DFT results

compound; symmetry; theory; computed band gap [eV]
MgAu2SnO4; P2/m, no. 10; DFT-HSE06; 1.28
vimsite (calcium metaborate dihydrate); -; DD-r²SCANH; 9.92